| formula | symmetry | functional | formation energy per atom [eV atom⁻¹] | experimental value |
|---|---|---|---|---|
| CdMoTeO6 | P-421m | r²SCAN | -1.64 | - |
| PTeSe3 | P21/m | r2SCAN+rVV10 | 0.08 | - |
| Pr2W2C3 | C2/m | r²SCAN | -0.24 | - |
| hexagonal InGaO3 | P63/mmc | r2SCAN+rVV10 | -2.03 | - |
| indium tantalum nitride InTa3N4 | Pm-3m, no. 221 | GGA-PBEsol | -0.49 | - |
| intermetallic Ca2Pd2In | C2/c, no. 15 | r²SCAN | -0.77 | - |
| B2 NiSi | - | r²SCAN | -0.24 | NiSi (Pnma): formation enthalpy -89.6 kJ/mol (298 K) |
| WSeS | P-3m1 | r2SCAN+D4 | -0.76 | - |
| indium titanium fluoride In2TiF6 | P-3m1, no. 164 | HSE06+D3 | -2.71 | - |
| SnSb2Te3 | P3m1, no. 156 | r²SCAN | -0.15 | - |
| rubidium molybdenum bromide Rb3Mo2Br9 | P63/mmc, no. 194 | r2SCAN+U+rVV10 | -1.41 | - |
| erbium rhodium germanide Er4Rh7Ge6 | Im-3m, no. 229 | r²SCAN | -1.03 | - |
| D022 VNi3 | I4/mmm, no. 139 | r²SCAN | -0.22 | - |
| orthorhombic LaInO3 | - | r2SCAN+rVV10 | -2.86 | - |
| ordered W0.75Mo0.25S2 | P-6m2, no. 187 | r2SCAN+rVV10 | -0.94 | - |
| intermetallic Fe4CoAl | P4/mmm, no. 123 | r²SCAN | -0.13 | - |